Calculated properties

With rev-vdW-DF2//r2SCAN+rVV10, we obtain for the reaction HF(g) → F(surface) + 1/2 H2(g) on Si(111) slab with F surface coverage of 3.9 atoms per square nanometre, built from the bare (2×2) surface with adatoms and rest atoms (A = 1.53 nm² per surface cell) (remark: r2SCAN+rVV10 missed its lab check on metals) a mean reaction energy (from zero up to this coverage) of -1.86 eV.
Calculations on the gas-phase dissociative electron attachment e⁻ + SbH2(NiPr2) → SbH2⁻ + NiPr2 with CCSD(T)//ωB97X-D3(BJ) (remark: not checked against measurements) yield a thermochemical threshold energy at 0 K of 0.66 eV.
Calculations on a Ga atom (bonded to 4 O; 3.18 Å from the defect) at an O vacancy holding one H (charge -1; as H on metal; the missing O was bonded to 1 In and 2 Ga; nearest metals Ga at 1.4 Å, Ga at 1.6 Å, In at 2.4 Å, Ga at 2.9 Å and Ga at 3.4 Å) in amorphous In-Ga oxide (In:Ga = 1:5) with LAK on r2SCAN geometries (remark: such values missed their lab check; a learned potential made the glass; metals trap two of the electrons, and in HSE06 such forms are almost never as stable as charge +1) yield a quadrupole coupling C_Q of ⁷¹Ga of -22.1 MHz.
With r²SCAN, we obtain for a P interstitial defect (Pᵢ) in TiN in Fm3̄m, no. 225 (P on the N site with the host atom pushed off it, p(P2) = 1 bar, assuming no compound formation) (remark: not checked against measurements; the small cell strains the interstitial, raising its energy) a log10 of the solubility in P atoms per host atom (100 °C) of -105.4, a log10 of the solubility in P atoms per host atom (400 °C) of -60.3 and a log10 of the solubility in P atoms per host atom (800 °C) of -39.4.
Calculations on an O atom (bonded to 1 In, 1 Ga and 1 Zn at 1.82 to 2.19 Å) in amorphous oxide with a metal composition of In:Ga:Zn = 1:4:1 (quenched, defect-free, sample ID 6) with HSE06 on r2SCAN geometries (remark: such values missed their lab check; a learned potential made the glass) yield a quadrupole coupling C_Q of ¹⁷O of 4.33 MHz.
With HSE06, we obtain for Si-site Pt (Pt_Si) in zinc-blende Ge₀.₅Si₀.₅ (remark: unreliable, as a larger cell changes the relaxation energy greatly) a relaxation energy (hole capture at charge -1) of 0.12 eV.
Calculations on thermal ALD of Al3Sc on Al/Sc-terminated Al3Sc(111) from Sc(MeCp)3, then Al(CH3)3 (doses: 10 Pa for 2 s then 100 Pa for 10 s, with 5 s purges) with a mean-field microkinetic model on optB88-vdW//rev-vdW-DF2 (worse than guessing on published processes) (remark: this model missed its lab check; growth from the precursor alone may be false; the precursor already loosens a ligand as it lands; the model has no sink for the precursor's carbon, so any that stays limits growth; the cycles deposit an excess of the co-reactant's metal, with solid C favoured; the co-reactant alone keeps depositing its own metal; not yet steady) yield a net Al growth per cycle (400 °C) of 1.7 atoms/nm².
Calculations on the gas-phase addition W((CH3)3CN)2(N(CH3)2)2 + NH3 → W((CH3)3CNH)((CH3)3CN)(N(CH3)2)2(NH2) with ωB97X-D3(BJ) yield a Hirshfeld charge on the W in the product of 0.68 e.
Calculations on Sr on Ga's site in zinc-blende GaP in F-43m with HSE06 (remark: not checked against measurements) yield a highest stable charge of 1 e and a lowest stable charge of -1 e.
With binary-encounter-Bethe (BEB) theory on G0W0 levels//ωB97X-D3(BJ), we obtain for gaseous TaO2H (name: hydridodioxotantalum) (remark: not checked against measurements) a peak total electron-impact ionization cross section of 8.64 Å² and an electron energy at the peak of the ionization cross section of 82 eV.
Calculations on the third transition state in the aqueous oxidation of the Si-Si bond of SiF3-SiF3 (a cluster model of silicon) by HO2⁻ (3 further explicit waters, etchant at 1 mol/L, multistep oxidation; at this point: Si-O forms, Si-Si breaks, O-O breaks and 3 H transfers) with ωB97M-V/SMD//B3LYP-D4 yield a Si-Si Wiberg bond order (bond to the leaving group) of 0.55, an intrinsic atomic orbital charge on the central Si of 1.72 e and an intrinsic atomic orbital charge on the leaving Si of 1.53 e.
Calculations on the reaction Ge-Ge + NH3 → Ge-NH2 + H-Ge of one molecule with one Ge-Ge bond in non-crystalline GeSe (lowest identified by screening such bonds) with PBE0-D3(BJ) on r2SCAN+rVV10 geometries (remark: the same calculation in r2SCAN+rVV10 missed its lab check on reaction energies; a learned potential made the glass) yield a reaction energy (from the free gas and the empty glass, negative if favourable) of 0.29 eV.
Calculations on Zr-site Mg next to Zr-site Nb (Mg_Zr–Nb_Zr) in baddeleyite (ZrO₂) (ground-state structure at each charge state q) with HSE06 (remark: not checked against measurements) yield a change in formation energy at a hydrostatic volume change of -1.5% (charge -1, Fermi level at the valence band top) of -69 meV, a change in formation energy at a hydrostatic volume change of +1.5% (charge -1, Fermi level at the valence band top) of 78 meV, a change in formation energy at -2% biaxial strain in the (001) plane (charge -1, Fermi level at the valence band top) of -116 meV, a change in formation energy at +2% biaxial strain in the (001) plane (charge -1, Fermi level at the valence band top) of 96 meV, a change in formation energy at -1% strain under uniaxial stress along [100] (charge -1, Fermi level at the valence band top) of 11 meV and a change in formation energy at +1% strain under uniaxial stress along [100] (charge -1, Fermi level at the valence band top) of -9 meV.
Calculations on gaseous ScCl2(OSiMe3) (name: dichloro(trimethylsiloxo)scandium) with ωB97M-V//ωB97X-D3(BJ) yield a C 2p share of the orbital emptied by vertical ionization of 50 %, a O 2p share of the orbital emptied by vertical ionization of 25 %, a Si 3p share of the orbital emptied by vertical ionization of 8 %, a H 1s share of the orbital emptied by vertical ionization of 5 %, a Cl 3p share of the orbital emptied by vertical ionization of 5 % and a root-mean-square radius of the orbital emptied by vertical ionization of 2.1 Å.
With harmonic transition-state theory on optB88-vdW//rev-vdW-DF2, we obtain for the reaction Zr(CH3CH(CH2)CH3)I3* + H* → ZrI3* + CH3CH(CH3)CH3* on Al-terminated D023-ZrAl3(110) (remark: the same calculation in rev-vdW-DF2 missed its lab check on barriers) a log10 of the forward rate constant in s⁻¹ (200 °C, per site at unit coverages) of 5.7, a log10 of the forward rate constant in s⁻¹ (300 °C, per site at unit coverages) of 7.1, a log10 of the forward rate constant in s⁻¹ (400 °C, per site at unit coverages) of 8.0 and a log10 of the backward rate constant in s⁻¹ (300 °C, per site at unit coverages) of 5.6.
With r2SCAN ΔSCF, we obtain for a Se vacancy next to a H interstitial defect (V_Se–Hᵢ) in ZnSe (charge +1, atom: Zn with 1 H at 1.78 Å and 3 Se at 2.45 to 2.55 Å, 1.8 Å from the defect) (remark: such values missed their lab check, which had only other elements) a core-level Zn 2p binding-energy shift (relative to the perfect crystal) of 0.50 eV, an initial-state part of the Zn 2p shift (relative to the perfect crystal) of 0.47 eV and a final-state (screening) part of the Zn 2p shift (relative to the perfect crystal) of 0.03 eV.
With rev-vdW-DF2, we obtain for the band of the bend of OH bonded to Hf and Si (the higher in wavenumber of 2 such; one mode per cell) at the reacting site after the step B-O-H* + Hf(NMe2)4 → B-O-Hf(NMe2)3* + HNMe2 (earlier: BCl3 binds at O-H and loses Cl as HCl, then H2O replaces the grafted group's Cl with OH, releasing HCl (twice)) on α-cristobalite SiO2(101) with 4.9 single silanols per nm² (1.6 nm² cell) (remark: not checked against measurements; the product may have lower forms) an infrared intensity (per cell, field normal to the surface) of 27 km/mol.
Calculations on *Rh(CH₂CHCH₂)(CO)₂ + *O → *Rh(CO)₂ + *CH₂CH(CH₂)O on Rh(100) with r2SCAN+rVV10//rev-vdW-DF2 (remark: the same calculation in rev-vdW-DF2 missed its lab check; the saddle is only one stage's, and another may be higher; a much lower path may exist; DFT didn't follow the whole path) yield an activation barrier from the separately adsorbed reactants of 1.46 eV.
Calculations on the Sc-N bond cleavage of ScF₂(H₂O)-NHSc(OH)₂(H₂O) by aqueous H₂O₂ on a path conserving the O-O bond of H₂O₂, with ScF₂(H₂O)-NHSc(OH)₂(H₂O) a cluster model of ScN (3 additional explicit water molecules, 1 M etchant, pathway in which the metal first binds the incoming group) with ωB97M-V/SMD//B3LYP-D4 (remark: this method missed its lab check; the metal has fewer neighbors than in many solids, so may react far more easily than its film; the metal may hold too few waters; ωB97M-V's barriers on metals are below measured ones; forms with a further bridge, which can be much lower, were left out) yield a gas-phase electronic part of the Gibbs energy barrier at 25 °C of 57.6 kJ/mol, a continuum solvation part of the Gibbs energy barrier at 25 °C of 0.8 kJ/mol, a zero-point part of the Gibbs energy barrier at 25 °C of -10.3 kJ/mol, a thermal enthalpy part of the Gibbs energy barrier at 25 °C of -2.4 kJ/mol and an entropic (-TΔS) part of the Gibbs energy barrier at 25 °C of 3.7 kJ/mol.
With r2SCAN on HSE06 geometries, we obtain for Ga-site Re (Re_Ga) in β-Ga₂O₃ (charge +2, spin 1, on the Ga site with 6 O at a mean 2.00 Å, about C1 symmetry, nucleus: Ga with 6 O at 1.90 to 2.12 Å, 3.13 Å from the atom with the most spin) (remark: the isotropic part lacks core polarization; in a test radical the isotropic part was over 25% off the all-electron value) an isotropic ⁶⁹Ga hyperfine coupling a of 82.1 MHz and an axial ⁶⁹Ga hyperfine coupling b (A∥ = a + 2b) of 2.29 MHz.
Calculations on a Si dangling bond (backed by three C) near the interface of SiO2 on 4H-SiC(11-20) (0.8 Å into the 4H-SiC from interface 1, total charge 0, reaction: Si-H + H′2 → Si-H′ + HH′) with r2SCAN+rVV10 (remark: one path at one site in one model; an end point may not be fully relaxed; the path dips below its end; the products have a lower arrangement; the same calculation in HSE06 missed its lab check) yield an energy of the final state relative to the neutral passivated site alone and H2 in the gas of 0.06 eV.
Calculations on the gas-phase protolysis Si(CH3)3(N(CH3)2) + CH3SH → Si(CH3)2(N(CH3)2)(SCH3) + CH4 with ωB97X-D3(BJ) yield an activation entropy at 298 K and 1 bar (from separated reactants, singlet path) of -188.6 J/(mol K) and a zero-point contribution to the activation enthalpy (from separated reactants, singlet path) of 3.8 kJ/mol.
Calculations on a Zn atom (bonded to 4 O; 3.83 Å from the defect) at interstitial H (charge -1; as H on metal; nearest metals In at 1.9 Å, In at 1.9 Å, Ga at 3.2 Å, Ga at 3.3 Å and Ga at 3.3 Å) in amorphous oxide with a metal composition of In:Ga:Zn = 3:1:1 with LAK on r2SCAN geometries (remark: such values missed their lab check; a learned potential made the glass; usually not the lowest form at this charge) yield a quadrupole coupling C_Q of ⁶⁷Zn of 14.4 MHz.
Calculations on CH₃OH* → CH₃O* + H* on EtCp-precovered Ru(101̄5) (1.8 EtCp/nm²) (lateral cell area: 1.69 nm²) with harmonic transition-state theory on RPBE//rev-vdW-DF2 yield a log10 of the forward rate constant in s⁻¹ (200 °C) of 10.4, a log10 of the forward rate constant in s⁻¹ (300 °C) of 10.8, a log10 of the forward rate constant in s⁻¹ (400 °C) of 11.2 and a log10 of the backward rate constant in s⁻¹ (300 °C, per site at unit coverages) of 1.3.
With transition-state theory on r2SCAN+rVV10, we obtain for a single rhenium atom on the (111) face of platinum (remark: this method missed its lab check on barriers) a rate per path of hopping in the easiest direction (25 °C) of 630000 s⁻¹, a rate per path of hopping in the easiest direction (100 °C) of 1.6e+07 s⁻¹, a rate per path of hopping in the easiest direction (250 °C) of 6e+08 s⁻¹ and a rate per path of hopping in the easiest direction (400 °C) of 4.6e+09 s⁻¹.
With PBEsol on HSE06 geometries, we obtain for Ga-site Mn next to Ga-site Si (Mn_Ga–Si_Ga) in GaN (net charge +1, S = 2 spin state, roughly Cs-symmetric) a net spin on all the Ga atoms of 0.14 electrons, a net spin on all the Mn atoms of 3.57 electrons, a net spin on all the N atoms of 0.28 electrons and a net spin on all the Si atoms of 0.01 electrons.
With HSE06, we obtain for P on Si's site near the interface of SiO2 on Si(001) (model 3) (Si side of interface 1, d = 0.3 Å) (remark: one site in one model; shallow levels aren't counted) a stable charge with the Fermi level at the VBM of Si of 1 e and a stable charge with the Fermi level at the CBM of Si of 0.00 e.
Calculations on interstitial oxygen near the interfaces of SiO₂ with the two polar faces of GaN (6.2 Å into the amorphous SiO2 from interface 1, the Ga face, (0001), of GaN against SiO2, bonded to 1 O + 1 Si at charge +1, bonded to 1 Ga + 1 Si at charge -2) with r²SCAN (remark: one site in one model; one charge is only metastable; its depth differs with its charge; the same calculation in HSE06 missed its lab check) yield a transition level above valence band of GaN (+1/0) of -0.44 eV.
With r2SCAN+rVV10, we obtain for a free-standing (211) film of 5 cation layers cut from antipolar orthorhombic (Pbca) Hf0.5Zr0.5O2 (indexed on a 10.0 × 5.2 × 5.1 Å cell, Hf and Zr in alternate planes, at +3% biaxial strain, bare) (remark: not checked against measurements; it may have no barrier to the lower form; only metastable) a mean bond length in cation layer 1 (counted from the face with the higher vacuum level) of 2.086 Å, a mean bond length in cation layer 2 (counted from the face with the higher vacuum level) of 2.146 Å, a mean bond length in cation layer 3 (counted from the face with the higher vacuum level) of 2.159 Å, a mean bond length in cation layer 4 (counted from the face with the higher vacuum level) of 2.147 Å and a mean bond length in cation layer 5 (counted from the face with the higher vacuum level) of 2.093 Å.
Calculations on Al-site Hf next to an O vacancy (Hf_Al–V_O) in theta-Al₂O₃ (charge 0, spin 1/2, on the Al site with 6 O at a mean 1.93 Å and the O site with 3 Al at a mean 1.79 Å, about Cs symmetry, nucleus: Al with 3 O at 1.78 to 1.83 Å, 2.86 Å from the atom with the most spin, mean of 2 alike) with r2SCAN on HSE06 geometries yield a quadrupole coupling eQVzz/h of ²⁷Al of 5.71 MHz and a net spin on the atom (in its Voronoi cell) of 0.133 electrons.
With RPBE ΔSCF on r2SCAN+rVV10 geometries, we obtain for a Cl atom (in ClO2W; bonded to W) of reacted WO2Cl2 (split into ClO2W (on Cu) and Cl (on Cu)) on bare (111)-oriented copper surface (1.14 nm⁻² coverage) (remark: its lab check passed, but had no case like this; other products may be lower) a core-level Cl 2p3/2 binding energy (from the Fermi level, calibrated to one measured line) of 199.02 eV.
Calculations on Al-site Sb (Sb_Al) in rhombohedral perovskite LaAlO₃ (spin-polarized, total moment 1 μB at charge state +1 and 0 μB at charge state 0) with HISS (remark: one charge is never the lowest (negative U); this method missed its lab check) yield a transition level above valence band (+1/0) of 4.48 eV and a transition level below conduction band (+1/0) of 1.68 eV.